DFT results

HSE06 with spin-orbit coupling run on TiOI2 (space group Imm2) finished: Eg,dir − Eg (HSE06+SOC) = 0.05 eV, decrease in the HSE06 bandgap on including SOC = 0.08 eV
r2SCAN+rVV10 run on HfOCl2 (space group #11) finished: volume = 18.8 Å³/atom
r2SCAN+rVV10 run on Ba4P2O (space group #107) finished: frequency of the softest optical mode at the Brillouin-zone center = 20 cm⁻¹, highest Γ-point phonon frequency including LO–TO splitting = 323 cm⁻¹, average polar-mode frequency ⟨ω⟩ = 24 cm⁻¹
r2SCAN+rVV10 run on PtCu3 (space group Pm-3m) finished: volume = 12.3 Å³/atom
r2SCAN+rVV10 run on gamma′-GaSe (space group #166) finished: electron density-of-states effective mass = 0.15 mₑ, lightest principal electron mass = 0.15 mₑ, heaviest principal electron mass = 0.17 mₑ, energy of the next band above the CBM at the same k-point, relative to the CBM = 1.29 eV, m*_DOS,h = 0.68 mₑ, smallest principal effective mass of holes = 0.14 mₑ [measured: GaSe (phase not stated): electron mass = 0.3 m_e (along c, direct-gap conduction band minimum), hole mass = 0.5 m_e (density-of-states, approximate value, p-type, Hall constant)]
DFT-r2SCAN run on PbSn2GeS4 (space group Cm) finished: formation enthalpy = -0.45 eV per atom
DFT-r2SCAN run on Cd3Co2O6 (space group #12) finished: net spin moment = 0.00 Bohr magnetons per atom
a learned potential, quasi-harmonic to first order, on a structure that the potential relaxed and DFT didn't run on LuMnC2 (space group #62) finished: orientationally averaged coefficient of linear thermal expansion α at room temperature from a machine-learned interatomic potential = 9.0 ×10⁻⁶ K⁻¹, average coefficient of linear thermal expansion between 300 and 1000 K from a machine-learned interatomic potential = 10.7 ×10⁻⁶ K⁻¹, Grüneisen γ (300 K, ML potential) = 1.68, αV KT (300 K, ML potential) = 4.86 MPa/K, a-axis CTE at room temperature (MLIP) = -3.5 ×10⁻⁶ K⁻¹, linear thermal expansivity parallel to b at room temperature (machine-learned force field) = 16.7 ×10⁻⁶ K⁻¹
r2SCAN with spin-orbit coupling run on KZnP (space group #194) finished: electronic band gap Eg at the r²SCAN+SOC level = 1.38 eV
DFT-r2SCAN run on ZrOsTe (space group #216) (remark: without LO-TO splitting) finished: top zone-centre optical mode = 204 cm⁻¹
r2SCAN+rVV10 run on K2TeI6 (space group #14) finished: mass density = 4.34 g/cm3, energy above the convex hull of competing phases = -33 meV atom⁻¹, atomisation energy per atom = 2.31 eV per atom
DFT (LDA) run on half-Heusler MgPtSn finished: net spin moment = 0.00 Bohr magnetons per atom
r2SCAN+rVV10 run on InSb(P2O7)2 (space group #33) finished: formation enthalpy = -2.21 eV per atom
DFT-PBE run on Mg6Pd (space group I4/mmm) finished: volume = 21.0 Å³/atom
r2SCAN+D4 run on GaAlCl4 (space group #85) (remark: without LO-TO splitting) finished: top zone-centre optical mode = 497 cm⁻¹
DFT-HSE06 run on Pb2(BF4)F3 (space group #157) finished: theoretical bandgap = 4.90 eV